First-principles data

[GGA-PBE] hexagonal VWSe2Te2 [P-6m2]: highest spin moment of any atom = 1.200 μ_B